Y2ScInN4 (space group Pmm2), neutral Y vacancy (site 2 of 2), 32-atom cell, from the pure elements by r²SCAN -> formation energy E$_{f}$ 9.17 eV
K$_{2}$PdO$_{2}$ (space group Cmc2$_{1}$, #36), neutral point defect $\mathrm{Vac_{O}}$ (7-fold site), 30-atom supercell, elemental reference states by r2SCAN+D3(BJ) -> formation energy E$_{f}$ 3.51 eV
Ti$_{3}$VC$_{3}$ (space group Cmcm, #63), neutral point defect $\mathrm{Va_{C}}$ (site 1 of 2), 28-atom supercell, elemental reference states by GGA-PBEsol -> formation energy E$_{f}$ 2.29 eV
TaNb$_{2}$Rh$_{3}$ (space group P4/mmm, #123), neutral point defect $\mathrm{Vac_{Ta}}$, 24-atom supercell, elemental reference states by HSE (remark: doubtful: it includes the strain energy of another functional's geometry) -> formation energy E$_{f}$ 2.08 eV
Ta$_{4}$CoAl (space group P4/mcc, #124), neutral point defect $\mathrm{Vac_{Ta}}$, 24-atom supercell, elemental reference states by r2SCAN+rVV10 -> formation energy E$_{f}$ 3.85 eV
Zr3MoC2N2 (space group P1), neutral Zr-on-Mo antisite, 32-atom cell, from the pure elements by HSE (remark: doubtful: it includes the strain energy of another functional's geometry) -> formation energy E$_{f}$ -3.34 eV
Sc3SiS2 (space group Immm), neutral Si-on-S antisite, 30-atom cell, from the pure elements by WC (remark: doubtful: it includes the strain energy of another functional's geometry) -> formation energy E$_{f}$ 3.10 eV
Mg2ScPd3 (space group P4/mmm), neutral Pd vacancy (next to 4 Mg, 6 Pd and 4 Sc), 24-atom cell, from the pure elements by r2SCAN+SOC -> formation energy E$_{f}$ 2.07 eV